Simulation summary

hybrid DFT (HSE06) run on Bi₂AlGaO₆ (Cm) finished: calculated band gap Eg = 3.41 eV
SevenNet-0 (machine-learned potential) run on Ba₂HgTe₂F₂ (P-4m2) finished: mean atomic volume = 29.5 A^3/atom
PBEsol+SOC run on RuPdSi₂ (P4/mmm) finished: density of electronic states g(E) within roughly 0.2 eV on either side of the Fermi level = 0.438 states/eV per atom, average band velocity magnitude at EF = 5.164 10⁵ m/s
PET-MAD-S 1.6 (machine-learned potential) run on Mg₂La₂Cu₂Si₃Ge (C2) finished: Voigt–Reuss–Hill shear modulus = 48.73 GPa, polycrystalline Young's modulus (Hill) = 120.1 GPa, VRH Poisson's ratio = 0.232, polycrystalline longitudinal elastic wave velocity vl = 5.157 km/s, polycrystalline transverse sound velocity = 3.046 km/s, Debye characteristic temperature from elastic data = 374.6 K
hybrid DFT (HSE06) run on Hf2AlB6 (P6/mmm) finished: K0 = 242 GPa
DFT (r2SCAN) run on PbSn₃S₄ (Cmmm) finished: mean atomic volume = 25.0 A^3/atom
r²SCAN+rVV10 run on AlSiTe₃ (C2/m) finished: crystal density = 4.972 g/cm^3, ⟨dNN⟩ = 2.530 Å, cell length a = 6.855 Å, unit cell dimension b = 11.88 Å, c = 7.530 Å, cell angle beta (conventional cell) = 107.5 degrees
TASK run on Sc5GaN6 (Pmmm) finished: directionally averaged hole effective mass (harmonic mean) = 0.398 mₑ
DFT (r2SCAN) run on Gd3ScO (Pm-3m), +2.4% biaxial strain in the (001) plane (remark: not the ground state) finished: mean atomic volume = 25.1 A^3/atom
r²SCAN+D3(BJ) run on β-TiBr3 (P63/mcm), at 1 GPa finished: ΔV/V = -5.362 %
hybrid DFT (HSE06) run on Al5C3N (P63mc), -1% biaxial strain in the (0001) plane finished: calculated smallest direct gap = 2.570 eV
DFT (r2SCAN) run on NaTlI2 (R3m) finished: crystal density = 5.071 g/cm^3, ⟨dNN⟩ = 3.371 Å, cell length a = 4.602 Å, c = 25.77 Å, average distance from the Na site to its 6 nearest neighbors = 3.331 Å
CHGNet 0.3.0 (machine-learned potential) run on delta′-niobium nitride, +1.5% uniaxial strain along [1-100], other dimensions held (remark: without LO-TO splitting) finished: highest phonon wavenumber at q = 0 (without LO–TO splitting) = 565 1/cm
DFT (r2SCAN) run on PbHg2ZnTe3S (Pmm2) finished: crystal density = 6.702 g/cm^3, ⟨dNN⟩ = 2.663 Å, cell length a = 4.590 Å, unit cell dimension b = 9.065 Å, c = 6.482 Å, average distance d_avg from Te to the 4 nearest atoms = 2.837 Å
PBE0 run on InGaAl2N4 (C2/m), at 8 GPa (remark: without LO-TO splitting) finished: highest phonon wavenumber at q = 0 (without LO–TO splitting) = 747 1/cm
DFT-PBEsol run on Li₂InGaTe₄ (I-4) finished: softest optical mode frequency at q = 0 (negative if unstable) = 40.48 1/cm, mean high-frequency relative permittivity = 7.461, polarization-averaged long-wavelength refractive index = 2.732, birefringence n∥ − n⊥ relative to the optic axis = 0.109